Formula & Functional & r(Ti–H) for the bond formed in the first product [Å] & Ti–H Mayer bond order in the first product (new bond) & Hirshfeld stockholder charge on the first product's titanium atom [e] & Si-F distance (new bond, second product) [Å] & Si–F Mayer bond order in the second product (new bond) & Hirshfeld partial charge q(Si) in the second product [e] \\
\hline
gas-phase ligand exchange between TiH2F2 and SiH4 to form TiH3F and SiH3F & ωB97X-D3(BJ) & 1.69 & 0.97 & 0.62 & 1.61 & 1.06 & 0.43 \\